The reaction C4H9S* + H* → BuSH at a full inhibitor layer of butanethiol (bound by BuSH + OH* → C4H9S* + H2O; 3.3 per nm²) on amorphous HfO$_{2}$ with 6.7×10¹⁴ OH/cm² (1.19 nm² cell) was studied in transition-state theory on r²SCAN+rVV10 (remark: this method missed its lab check on layers' densities and losses; one patch of a glass that a learned potential made), where its Arrhenius E$_{a}$ of the forward reaction at 250 °C equals 0.86 eV, its forward log10 A (A in s⁻¹, 250 °C) equals 12.7, its log10(k$_{f}$/s⁻¹) at 250 °C equals 4.4, its log10 of the backward rate constant (s⁻¹) at 250 °C equals 12.6, its E$_{a}$,des of the gaseous product at 250 °C (Arrhenius) equals 1.31 eV and its lg(A/s⁻¹), desorption of the gaseous product, T = 250 °C equals 17.7.
Si–O bond cleavage in Si(OH)F$_{2}$-OSiH$_{3}$ (a cluster model of SiO$_{2}$) by H$_{2}$SO$_{4}$ in aqueous solution (3 further explicit waters, etchant at 1 mol/L, its parts already together, associative path) was studied in r²SCAN-D4/SMD//B3LYP-D4 (remark: this method missed its lab check; in ωB97M-V/SMD it lies below a neighboring minimum, so is no barrier from that side), where its G(TS2) − G(separated reactants) for H transfer at 25 °C equals 55.7 kJ/mol.
the breaking of the Si-O bond in a cluster model of SiO$_{2}$, SiF$_{3}$-OSi(OH)$_{3}$, by H$_{3}$PO$_{4}$ with H$_{3}$O⁺ participation in the aqueous phase (3 further explicit waters, etchant at 1 mol/L, its parts already together, a second alternative to the lowest path found, associative path) was studied in r²SCAN-D4/SMD//B3LYP-D4 (remark: this method missed its lab check), where its ΔG‡ at 25 °C (maximum rise in G from the reactants or any prior minimum) equals 54.3 kJ/mol.
Within scalar-relativistic r²SCAN, a two-atom system of uncharged Li and Cs in free space (lowest electronic state found) is found to have a highest occupied molecular orbital (HOMO) energy at r = 0.8 Å of -2.42 eV, a highest occupied molecular orbital (HOMO) energy at r = 0.9 Å of -2.43 eV, a highest occupied molecular orbital (HOMO) energy at r = 1 Å of -2.39 eV, a highest occupied molecular orbital (HOMO) energy at r = 1.1 Å of -2.34 eV, a highest occupied molecular orbital (HOMO) energy at r = 1.2 Å of -2.31 eV and a highest occupied molecular orbital (HOMO) energy at r = 1.3 Å of -2.28 eV.
Off-center H on Ni's site in Ni2Si (space group Pnma) (the 4c Ni site whose nearest neighbor is Si at 2.29 Å) was studied in r2SCAN, where its relaxation volume in a 192-site supercell equals -1.9 Å^3, its distance from the point-defect atom to the closest nickel atom equals 1.60 Å, its displacement of the H defect atom from its site center equals 1.25 Å and its Bader charge of the H defect atom equals -0.29 e.
Within r²SCAN+rVV10, the band of the bend of CH bonded to two C (the 4th highest in wavenumber of 6 such; 2 modes per cell) at the reacting site after the step O-H* + SiPh(OMe)3 → O-SiPh(OMe)2* + MeOH on amorphous SiO2 with 4.1 OH per nm² (1.5 nm² cell) (remark: such values missed their lab check in r2SCAN+rVV10; one small patch, and a learned potential made the glass; the product may have lower forms) is found to have an intensity-weighted average harmonic wavenumber of 1026 cm^-1 and an ω$_{harm}$ (D in place of H) of 845 cm^-1.
a two-atom system of uncharged B and I in free space (lowest electronic state found, relative to the separate atoms) was studied in scalar-relativistic LDA (remark: not checked against measurements; the basis may hold a barely bound electron too tightly), where its interaction energy ΔE$_{int}$ at 0.15 Å equals 8741.5 eV.
An O atom (neighbours Ga at 1.87 Å (which has 4 O), Ga at 1.88 Å (5 O), Ga at 2.02 Å (5 O); 2.95 Å from the defect) at an O vacancy holding one H (charge 0; as H on metal; the missing O was bonded to 3 Ga; nearest metals Ga at 1.9 Å, Ga at 2.0 Å, Ga at 3.0 Å, Ga at 3.0 Å and Ga at 3.0 Å) in amorphous Ga$_{2}$O$_{3}$ (a-Ga$_{2}$O$_{3}$) was studied in HSE06 on r²SCAN geometries (remark: a learned potential made the glass; this form is never the stable one in HSE06), where its integrated s spin density within the atom's PAW sphere equals 0.006 electrons and its p-projected spin density integrated over the atomic PAW sphere equals 0.055 electrons.
one Ta atom on free-standing pristine monolayer 1H-WS2 was studied in r²SCAN+rVV10 (remark: not checked against measurements; a trap on the path costs more to leave; assumes that the spin changes freely), where its permeation barrier across the sheet, referenced to the landing site equals 1.95 eV.
Rh(CH$_{2}$CHCH)* → Rh* + CH$_{2}$CHCH* on the Rh(211) surface was studied in rev-vdW-DF2 (remark: this method missed its lab check; the saddle has no imaginary mode on a rigid slab), where its barrier height from the adsorbed reactant to the transition state equals 0.40 eV.
Within r2SCAN, Zr$_{2}$Al (space group I4/mcm) (r2SCAN structure) is found to have a ballistic conductance per unit area across the (001) plane of 0.640 ×10¹⁵ S/m², a ballistic conductance per unit area across the (100) plane of 0.496 ×10¹⁵ S/m², a ballistic conductance per unit area across the (110) plane of 0.501 ×10¹⁵ S/m², a ballistic conductance per unit area across the (101) plane of 0.650 ×10¹⁵ S/m² and a ballistic conductance per unit area across the (111) plane of 0.622 ×10¹⁵ S/m².
Within B2GP-PLYP-D3(BJ)//ωB97X-D3(BJ), the gas-phase dissociation SiH2(OEt) → SiH(OEt) + H (remark: not checked against measurements) is found to have a D_0 of 2.31 eV.
Within r2SCAN, Cu migration by the vacancy mechanism in TiTaN2 (space group I41/amd) (an ordered alloy, on N's site, paired with a vacancy of N) is found to have a Bader charge on Cu at the saddle point of -0.85 e, a Cu magnetic moment at the saddle point of 0.0 μ_B, a relaxation volume at the saddle point of 13.0 Å^3, a d$_{min}$(Cu-N) at the TS of 1.85 Å, a d$_{min}$(Cu-Ti) at the TS of 2.33 Å and a d$_{min}$(Cu-Ta) at the TS of 2.35 Å.
Within HSE06, interstitial Mo in α-Al2O3 (space group R-3c) (remark: a lower state may be missing; less sure for a partly filled d or f shell; an unsure finite-size correction; the carriers may be the host's own; a charge may not be stable; the host's gap may be too narrow; the guest may have taken a host atom's site; this method missed its lab check) is found to have a transition level (6+/5+) above E$_{v}$ of 0.50 eV and a transition level (6+/5+) below E$_{c}$ of 7.61 eV.
The 23 non-hydroxyl O atoms (those within 4 Å of the defect) at an O vacancy holding two H (charge +2; as one H on metal and a hydroxyl; the missing O was bonded to 1 Ga and 3 Zn; nearest metals Zn at 1.8 Å, Zn at 1.9 Å, Zn at 2.1 Å, Ga at 2.4 Å and In at 3.4 Å) in amorphous indium gallium zinc oxide with an atomic ratio of In:Ga:Zn = 1:2:1 was studied in r2SCAN (remark: not checked against measurements; a learned potential made the glass; without the cell's charged background, about 0.2 eV higher per unit of positive charge), where its mean initial-state ΔE$_{B}$(O 1s) relative to the same atoms with no defect equals 0.36 eV.
Within r2SCAN, interstitial oxygen in amorphous InGaZnO$_{4}$ quenched at 3 K/ps (at a site where it rests at charge 0 as a peroxide ion, with O bonded to Zn at 2.08 Å, Ga at 2.20 Å, Zn at 2.21 Å, and O bonded to Ga at 1.93 Å, In at 2.20 Å, Fermi level at the conduction band minimum, against ½O2) (remark: a learned potential made the glass; not checked against measurements, and a related check on crystals missed; one site in one model) is found to have a defect formation energy, q = 0 of 0.55 eV and a defect formation energy, q = -2 of -0.63 eV.
Within ωB97X-D3(BJ), gaseous MoCl4(OtBu)⁺ (singlet, rearranged, cation of: (tert-butoxo)tetrachloromolybdenum) is found to have a ZPVE of 3.610 eV.
the surface reaction WF$_{6}$* + H* → WF$_{5}$* + HF* on the Si-terminated (112) surface of tetragonal WSi$_{2}$ was studied in optB88-vdW//rev-vdW-DF2 (remark: the same calculation in rev-vdW-DF2 missed its lab check; only an estimate, as no saddle converged; further bonds break past the saddle), where its activation energy E$_{a}$ (reference: reactants adsorbed separately) equals 1.62 eV.
Within PBEsol, tetragonal (P42/nmc) Hf0.5Zr0.5O2 with Al on 3.12% of the cation sites, Sc on 3.12% of the cation sites and compensating vacancies on 1.56% of the O sites (stress-free, one quasi-random Hf15Zr15AlScO63 cell) (remark: not checked against measurements; the tetragonal cell is distorted, and is tetragonal only on average) is found to have an ε$_{∞}$ (mean) of 5.27.
Within r²SCAN+rVV10, a free-standing Hf$_{0.5}$Zr$_{0.5}$O$_{2}$ slab (parent phase: polar orthorhombic Pca21, orientation: (100), cation layers: 6) (polar axis c, Hf and Zr in alternate planes, in-plane lattice relaxed, with areas as cut, bare, faces named by its polarization as cut) (remark: this method missed its lab check; the film left that phase as it relaxed, and what it became depends on the search) is found to have a (d_1,2 − d$_{bulk}$)/d$_{bulk}$ for cation planes numbered from the +P face of -6.4 %, a (d_2,3 − d$_{bulk}$)/d$_{bulk}$ for cation planes numbered from the +P face of 4.4 %, a (d_3,4 − d$_{bulk}$)/d$_{bulk}$ for cation planes numbered from the +P face of -6.8 %, a (d_4,5 − d$_{bulk}$)/d$_{bulk}$ for cation planes numbered from the +P face of 4.4 % and a (d_5,6 − d$_{bulk}$)/d$_{bulk}$ for cation planes numbered from the +P face of -6.4 %.
the decomposition of surface-bound P2 to 2 surface-bound phosphorus atoms on the Ir(211) facet was studied in harmonic transition-state theory on optB88-vdW//rev-vdW-DF2 (remark: the same calculation in rev-vdW-DF2 missed its lab check on barriers; a pose with a barely broken bond is lower), where its log10 of the forward rate constant in s⁻¹ at 200 °C equals 12.6, its log10 of the forward rate constant in s⁻¹ at 300 °C equals 12.6 and its log10 of the forward rate constant in s⁻¹ at 400 °C equals 12.6.
a two-atom system of uncharged Na and La in free space (lowest electronic state found, relative to the separate atoms) was studied in scalar-relativistic r²SCAN (remark: not checked against measurements; r2SCAN's free La atom has a configuration that isn't the lowest in CCSD(T)), where its interaction energy ΔE$_{int}$ at 0.9 Å equals 156.8 eV, its interaction energy ΔE$_{int}$ at 1 Å equals 103.6 eV, its interaction energy ΔE$_{int}$ at 1.1 Å equals 71.75 eV, its interaction energy ΔE$_{int}$ at 1.2 Å equals 51.39 eV, its interaction energy ΔE$_{int}$ at 1.3 Å equals 37.41 eV and its interaction energy ΔE$_{int}$ at 1.4 Å equals 27.37 eV.
Within rev-vdW-DF2, the elementary step NH$_{3}$* + O* → NH$_{2}$* + OH* on Al/Ir-terminated IrAl(110) (remark: not checked against measurements) is found to have an energy of reaction with all species adsorbed separately of 0.19 eV.
Within PBEsol, the band of the Ge-Si stretch of SiH2 bonded to Cl and Ge (mixed with the motion of the slab's own bonds; one mode per cell) at the reacting site before the step SiH2Cl* → SiH* + HCl(g) (at two bonded surface atoms (Ge-SiH2Cl and Ge-H)) on H/Si(110) (H-capped everywhere but the reacting site) (1.3 nm² cell) (remark: not checked against measurements; less sure, as it couples to atoms that were held; rough, from few k-points) is found to have an integrated IR absorption intensity per cell, summed over both in-plane polarisations of 1.3 km/mol.
Within r2SCAN, the fcc Cu(111)/hcp Re(0001)/fcc Cu(111) junction with 4 atomic layers of Re (listed from the bottom up, matched at 16:13:16 surface cells, strained by up to 1.1%, each crystal's close-packed rows turned from the last one's by 14° then 14°, the two leads aligned) (remark: an idealized interface) is found to have an interlayer distance between Re and the upper Cu of 2.30 Å and a minimum interatomic distance d(Re–Cu) from the Re to the upper Cu of 2.51 Å.
Boron in an interstitial position in alpha-SnO (in the growth that favours it most, with chemical potentials relative to the elements of -2.13 eV for B) was studied in r²SCAN+rVV10 with HSE06 band edges (remark: an unsure finite-size correction; a lower state may be missing; not checked against measurements), where its formation energy at the VBM for charge state +1 equals 3.46 eV and its ΔH$_{f}$ (E$_{F}$ = E$_{VBM}$ + E$_{g}$/2) equals 3.60 eV.
Within harmonic transition-state theory on optB88-vdW//rev-vdW-DF2, the reaction Mo(NH3)Cl2* → MoCl2* + NH3* on Mo/N-terminated β-Mo2N(001) (remark: the same calculation in rev-vdW-DF2 missed its lab check on barriers) is found to have a log10 of the forward rate constant in s⁻¹ at 200 °C of 5.0, a log10 of the forward rate constant in s⁻¹ at 300 °C of 6.5 and a log10 of the forward rate constant in s⁻¹ at 400 °C of 7.6.
the gas-phase reaction LiEt → Li + Et was studied in CCSD(T)//PBE0-D3(BJ) (remark: not checked against measurements), where its BDE at 298 K equals 168.2 kJ/mol.
(Mg, Ta)-codoped w-AlN with Mg on 16.7% and Ta on 8.33% of cation sites ((0001) film at -3% biaxial strain, one quasi-random Al36Mg8Ta4N48 cell, lowest unconstrained path found for polarization reversal in 48 formula units) was studied in HSE06 on r²SCAN+rVV10 geometries (remark: not checked against measurements), where its ferroelectric switching barrier equals 88.4 meV per formula unit.
Within PBEsol, the Σ3 (22$\bar{1}$)/(001)[1$\bar{1}$0] asymmetric tilt GB in B1-ZrN (remark: not checked against measurements; a lower structure may exist; the cut leaves faces that lie above the crystal's plain ones) is found to have a W$_{sep}$ of 2.91 J m⁻².
HI* + O* → OH* + I* on Al$_{3}$Sc (111), mixed Al–Sc terminated surface was studied in harmonic transition-state theory on RPBE//rev-vdW-DF2, where its common logarithm of the rate constant of the forward reaction in s⁻¹ per site, at 200 °C and unit coverages equals 9.8, its common logarithm of the rate constant of the forward reaction in s⁻¹ per site, at 300 °C and unit coverages equals 10.1, its common logarithm of the rate constant of the forward reaction in s⁻¹ per site, at 400 °C and unit coverages equals 10.4 and its 300 °C reverse rate constant per site at unit coverages, log10(k/s⁻¹) equals 5.7.
Within harmonic transition-state theory on optB88-vdW//rev-vdW-DF2, CHC* → CH* + C* on Mo(110) (remark: the same calculation in rev-vdW-DF2 missed its lab check on barriers) is found to have a log10 of the forward rate constant in s⁻¹ at 200 °C of -0.2, a log10 of the forward rate constant in s⁻¹ at 300 °C of 2.2, a log10 of the forward rate constant in s⁻¹ at 400 °C of 3.9 and a 300 °C reverse rate constant per site at unit coverages, log10(k/s⁻¹) of 1.6.